First-principles data

formula  space group  system  theory  remark  result
Ba-doped SrZrO3 perovskite (2 Ba replacing Sr per 8 f.u.)  -  one SQS supercell relaxed to zero stress, P21/m symmetry, apc ≤ bpc ≤ cpc, monodomain, fixed-strain response at T = 0 K  DFT (LDA)  the same calculation in r2SCAN+rVV10 missed its lab check  directionally averaged static relative permittivity εr 36.6; static dielectric tensor component εaa 38.3; static dielectric constant along b 38.8; static relative permittivity along the c axis 32.8
hydrogen interstitial defect in a-In-Zn-O, In/Zn = 1/2  -  independent structural model 7 with 156 atoms  DD-PBE0  a learned potential made the glass; not checked against measurements; corrected for the glass's own relaxation  charge transition level ε(+1/-1) below the CBM using the lowest-energy site of each charge state (-1 state restricted to the hydride) -0.73 eV; energy of the conduction band minimum relative to the (+1/-1) transition level, between each charge state's most favourable site -0.37 eV
a-InGaZnO4 model prepared by cooling at 270 K/ps  -  In atom (neighbours O at 2.02, 2.10, 2.13, 2.14 and 2.40 Å; nearest metal Zn at 2.90 Å; 2.48 Å from the defect) at an O vacancy (charge +1; the missing O was bonded to 2 In and 1 Zn; nearest metals Zn at 1.9 Å, In at 2.2 Å, In at 2.5 Å, Zn at 2.8 Å and Zn at 3.1 Å)  HSE06 on r2SCAN geometries  not checked against measurements; a learned potential made the glass; this method's Ga and In couplings were 30 to 70% too small in two measured radicals; the isotropic part lacks core polarization; this form is never the stable one in HSE06  a_iso(¹¹⁵In) 45.7 MHz; principal ¹¹⁵In hyperfine coupling constant of least magnitude 44.0 MHz; A_mid(¹¹⁵In) (hyperfine principal value of intermediate magnitude) 44.8 MHz; principal value of A(¹¹⁵In) with the largest magnitude 48.3 MHz
gaseous CHCl3  -  -  PBE0-D3(BJ)  -  dipole moment 1.05 D; E_HOMO -8.89 eV; calculated HOMO–LUMO gap 7.85 eV; E_ZPE 52.5 kJ mol⁻¹; standard-state entropy at 298 K 296 J/(mol K); calculated harmonic wavenumber of the strongest IR absorption band 778 cm^-1
scandium trialuminide  Pm-3m, No. 221  Ir-for-Al substitution, element-rich limits at μi = μi(pure element) or where a vacancy formation energy reaches zero, other compounds neglected  DFT (r2SCAN)  not checked against measurements  dissolution energy of Ir from bulk Ir (Al-rich) -1.40 eV; dissolution energy of Ir from bulk Ir (Sc-rich) -2.06 eV
gaseous SiHMe  -  name: hydrido(methyl)silicon  ωB97M-V//ωB97X-D3(BJ)  -  EA_ad 0.60 eV
SiH2Cl2 adsorbed on Ni/Si-terminated NiSi(111)  -  -  detailed balance with unit sticking on rev-vdW-DF2  this method missed its lab check on binding energies  log10 k_des (s⁻¹) at 200 °C 12.0; log10 k_des (s⁻¹) at 300 °C 12.5; log10 k_des (s⁻¹) at 400 °C 12.9
ordered GeSe0.75S0.25  P-1, No. 2  C-for-Se substitution, atomically ordered alloy, substitution at the 2i Wyckoff site, 3 neighbouring Ge atoms, average site–Ge distance 2.57 Å  hybrid DFT (HSE06)  -  dNN(C–Ge) at q = 0 1.81 angstrom; C displacement from the ideal lattice site, charge state 0 0.50 angstrom; dNN(C–Ge) at q = -1 1.99 angstrom; C displacement from the ideal lattice site, charge state -1 0.33 angstrom; dNN(C–Ge) at q = -2 2.02 angstrom; C displacement from the ideal lattice site, charge state -2 0.33 angstrom
Ru(0001), with a quarter layer of O in hcp hollows (2×2)  -  C atom (bonded to 2 C and N) of intact adsorbed aniline, coverage 0.99 per nm²  RPBE ΔSCF on r2SCAN+rVV10 geometries  its lab check passed, but had no case like this  C 1s core-electron binding energy (CEBE) from EF on a scale anchored to one measured line 285.37 eV
electron-induced heterolytic cleavage CdH2 → CdH⁺ + H⁻ in the gas phase  -  -  CCSD(T)//ωB97X-D3(BJ)  not checked against measurements  thermochemical threshold at 0 K 9.89 eV
porous OSG (SiCOH) with CH3/Si = 2/3 (Si27C18O45H54 cell)  -  reaction Si-O + HCl → Si-Cl + H-O of one molecule with one Si-O bond, one typical bond, r = 1.62 Å, θ(Si–O–Si) = 141°, nearest neighbors of attacked Si: 3 O and 1 C, of leaving O: 2 Si  PBE0-D3(BJ) on r2SCAN+rVV10 geometries  the glass is a bond-switching model  calculated supercell bandgap at the Γ point prior to insertion of the molecule 7.82 eV; calculated Eg(Γ) of the cell in the reactant complex 7.87 eV; calculated gamma-point energy gap of the simulation cell at the TS geometry 7.02 eV; calculated product-state energy gap of the cell at the Gamma point 7.71 eV
rhombohedral bismuth telluride  R-3m, No. 166  interstitial As atom  hybrid DFT (HSE06)  a lower state may be missing; a further charge may be stable; this method missed its lab check  most positive stable charge state 3 e; lower limit of the stable charge states -1 e
amorphous Al2O3 surface with an OH density of 7.2 nm⁻²  -  tetrakis(dimethylamido)hafnium adsorbed on a full inhibitor layer of ethanol (bound by EtOH + OH* → C2H5O* + H2O; 5.4 per nm²), surface cell area 1.11 nm²  transition-state theory on optB88-vdW//r2SCAN+rVV10  not checked against measurements; one patch of a glass that a learned potential made; the slab has a lower form; with estimated vibrations  Arrhenius E_des for intact molecular desorption at 250 °C 0.95 eV; common logarithm of k_des in s⁻¹ for the molecularly adsorbed species leaving intact at 150 °C 7.8; common logarithm of k_des in s⁻¹ for the molecularly adsorbed species leaving intact at 250 °C 9.9; common logarithm of k_des in s⁻¹ for the molecularly adsorbed species leaving intact at 350 °C 11.4
gaseous Y(OH)3  -  name: trihydroxoyttrium  ωB97X-D3(BJ)  -  ZPE correction 1.012 eV; lowest harmonic wavenumber ν̃_min 71 cm^-1; highest harmonic vibrational frequency 4013 cm^-1
the gas-phase protolysis MoO2F2 + HI → MoO2FI + HF  -  -  ωB97X-D3(BJ)  -  entropy of activation at 298 K and 1 bar (singlet pathway, from separated reactants) -142.7 J/(mol K); ZPVE term in the enthalpy barrier for the singlet channel with respect to infinitely separated reactants -0.4 kJ mol⁻¹
Cu substituting for Co at the coincidence interface of Si-terminated CoSi2(111) with Ta-terminated WC-type TaN(0001)  -  substituting for Co 1.8 Å from the interface plane, one solute atom per 0.86 nm², matched at 7:12 surface cells, rotated by 10.9°, TaN strained by -2.2% and -2.2%  DFT (r2SCAN)  not checked against measurements; an idealized interface, with no sites tried inside the TaN  solute binding energy relative to a substitutional site in bulk CoSi2, negative if bound 0.23 eV
N on O's site in amorphous In-Zn oxide (In:Zn = 1:1)  -  at an O site originally bonded to Zn at 1.96 Å, In at 2.09 Å, In at 2.14 Å, Zn at 2.22 Å  DFT (r2SCAN)  a learned potential made the glass; not checked against measurements, and a related check on crystals missed; a single hole may be bound too weakly; one site in one model; includes a lasting rearrangement of the glass; in a larger cell the conduction band may take its electrons  effective correlation energy U_eff 0.32 eV
Heusler Pd2HfAl  Fm-3m, No. 225  -  r2SCAN + SOC  not checked against measurements; the lattice has imaginary phonons at 295 K in one or more functionals  ρλ at constant λ 11.6 ×10⁻¹⁶ Ω m²
YPt2Si  Pnma  r2SCAN structure, axes c < b < a  r2SCAN + Boltzmann transport with a constant mean free path  this method missed its lab check  nH(295 K) from the magnitude of the mean Hall coefficient 1.25 ×10²² cm⁻³; Hall mobility per nm of mean free path at 295 K 2.08 cm²/Vs
In-Ga-Zn oxide (amorphous, 2:1:3 metal atomic ratio)  -  O atom (bonded to 1 In and 2 Zn; 3.72 Å from the defect) at interstitial H (charge -1; as a hydroxyl; nearest metals Zn at 2.4 Å, Zn at 2.6 Å, In at 2.7 Å, In at 2.7 Å and Zn at 2.8 Å)  DFT (r2SCAN)  such values missed their lab check; a learned potential made the glass; it may ionize in a larger cell; metals trap two of the electrons, and in HSE06 such forms are almost never as stable as charge +1; includes a lasting rearrangement of the glass  ¹⁷O quadrupole coupling C_Q (eQV_zz/h) 4.23 MHz; asymmetry parameter of the nuclear quadrupole interaction 0.33
In interstitial in hydrogenated amorphous silicon carbonitride (a-SiCN:H, 39 at.% H)  -  average of the lowest-energy sites of the cells  DFT (r2SCAN)  not checked against measurements; the glass is a bond-switching model; charge or spin leaves the guest in some cells; inside a band  charge-state transition level (3+/2+) referenced to the VBM -0.65 eV; charge-state transition level (2+/+) referenced to the VBM -0.56 eV
the reaction H2O* + Cl* → HCl* + OH* on Si-terminated PtSi(011) (axes b < a < c)  -  -  harmonic transition-state theory on rev-vdW-DF2  this method missed its lab check on barriers  log10 of the reverse rate coefficient in s⁻¹ per surface site at 300 °C, for unit coverages of the reacting species 11.7
gas-phase reaction Sc(NMe2)3 → ScH(NMe2)2 + MeN=CH2  -  -  transition-state theory on r2SCAN-D4//PBE0-D3(BJ)  not checked against measurements; the saddle lies below the separated products  log10[k∞(200 °C)/s⁻¹] -2.8; log10[k∞(300 °C)/s⁻¹] 1.0; log10[k∞(400 °C)/s⁻¹] 3.7
Mg and Zr co-doped wurtzite GaN (16.7% and 16.7% of cation sites, respectively)  -  cell and ions relaxed to zero stress, single Ga32Mg8Zr8N48 SQS cell  DFT-PBEsol  the same calculation in r2SCAN+rVV10 missed its lab check  basal-plane high-frequency permittivity ε∞,11, 3 ∥ c 6.28; ion-clamped dielectric constant parallel to c 6.49
Si(100) (2×1) reconstructed surface with every dimer atom capped by one H  -  reaction Si-H* + MoCl5 → Si-Cl* + MoHCl4, surface cell area 1.18 nm²  rev-vdW-DF2//r2SCAN+rVV10  r2SCAN+rVV10 missed its lab check on barriers  ΔE‡ (from the adsorbed state) 0.65 eV; ΔE‡ relative to the separated reactants -0.06 eV
fragmentation of the cyclic adsorbate C(CH2CH3)(SiCl)CHCHCHCH into ethyl-Cp and SiCl adspecies on the silicon-terminated (111) facet of NiSi2  -  -  rev-vdW-DF2  not checked against measurements  surface reaction energy ΔE, each adsorbate in its own cell 0.19 eV
gaseous AlCl(SMe)⁺  -  singlet, cation of: chloro(methanethiolato)aluminium  ωB97X-D3(BJ)  -  Al–Cl distance 2.006 angstrom; Al–S distance 2.088 angstrom; angle subtended at Al by Cl and S 179 degrees
(0001) slab in vacuum with 3 cation layers cleaved from bulk wurtzite AlN (space group P6_3mc)  -  bare, faces named by its polarization as cut  r2SCAN+rVV10  not checked against measurements; the film left that phase as it relaxed, and what it became depends on the search  mean d(M–N_3c) at the P⁺ surface 1.79 angstrom; mean Bader charge qB of μ_3-N at the surface on the positive side of the polarization -2.40 e
freestanding anatase (I41/amd) TiO2 (101) slab with 4 cation layers  -  zero adsorbate coverage  PBEsol on r2SCAN+rVV10 geometries  not checked against measurements  surface energy per unit area (mean of both faces) 0.6 J/m²; absolute vacuum-level difference between the two surfaces 0.00 eV
gaseous CH3SiCl(CH3)SiCl2CH3  -  -  ωB97X-D3(BJ)  -  dipole moment 1.91 D
zinc-blende GeSi  F-43m  Nb on Ge's site, ordered model, charge +1, Nb relaxed off the site, no free-carrier scattering, 1e20 defects/cm³  PBEsol (partly with r2SCAN force constants) + T-matrix and Boltzmann transport  the same calculation in r2SCAN missed its lab check on dopants that give free carriers; from a small supercell, whose images affect the defect strongly; the real, disordered material conducts heat much less well  avg. phonon-defect scattering rate (ΔM only, f = 0.5 THz) 0.00095 ns⁻¹; avg. phonon-defect scattering rate (ΔM only, f = 1 THz) 0.018 ns⁻¹; avg. phonon-defect scattering rate (ΔM only, f = 1.5 THz) 0.12 ns⁻¹; avg. phonon-defect scattering rate (ΔM only, f = 2 THz) 0.86 ns⁻¹; avg. phonon-defect scattering rate (ΔM only, f = 3 THz) 7.1 ns⁻¹; avg. phonon-defect scattering rate (ΔM only, f = 4 THz) 5.3 ns⁻¹
In-Ga-Zn oxide (amorphous, 3:1:2 metal atomic ratio)  -  O atom (bonded to 1 In, 1 Ga and 2 Zn; 2.96 Å from the defect) at interstitial H (charge -1; as H on metal; nearest metals Zn at 1.6 Å, In at 2.1 Å, Zn at 2.6 Å, Zn at 2.7 Å and Zn at 3.1 Å)  DFT (r2SCAN)  not checked against measurements; a learned potential made the glass; usually not the lowest form at this charge; without the cell's charged background, about 0.2 eV higher per unit of positive charge; with the core hole its sign may differ  O 1s binding energy shift without final-state effects, relative to the O average in the defect-free film -0.05 eV; change in the atom's initial-state O 1s binding energy on introducing the defect 0.11 eV